amorphous oxide with a metal composition of In:Ga:Zn = 3:2:1, Zn atom (bonded to 5 O; 3.85 Å from the defect) at an O vacancy holding two H (charge +2; as one H on metal and a hydroxyl; the missing O was bonded to 2 In and 1 Ga; nearest metals In at 2.0 Å, In at 2.1 Å, Ga at 2.8 Å, Ga at 3.0 Å and Ga at 3.4 Å) / DFT-r2SCAN (remark: not checked against measurements; a learned potential made the glass; without the cell's charged background, about 0.2 eV higher per unit of positive charge; with the core hole its sign may differ) / Zn 1s binding energy shift in the initial-state approximation, relative to the Zn mean in the pristine film: -0.03 eV / initial-state contribution to the Zn 1s binding energy shift, referenced to the same atom with no defect present: 0.11 eV
amorphous Ga-Zn-O with Ga:Zn = 1:1, Zn atom (bonded to 4 O; 2.64 Å from the defect) at an O vacancy with one H 2.2 Å away (charge -1; as H on metal; the missing O was bonded to 2 Ga and 2 Zn; the metals nearest to the vacant site are Ga at 1.4 Å, Ga at 1.6 Å, Zn at 2.1 Å, Zn at 2.6 Å and Zn at 2.7 Å) / DFT-r2SCAN (remark: not checked against measurements; a learned potential made the glass; metals trap two of the electrons; without the cell's charged background, about 0.2 eV higher per unit of positive charge; with the core hole its sign may differ) / Zn 1s binding energy shift in the initial-state approximation, relative to the Zn mean in the pristine film: 0.45 eV / initial-state contribution to the Zn 1s binding energy shift, referenced to the same atom with no defect present: 0.09 eV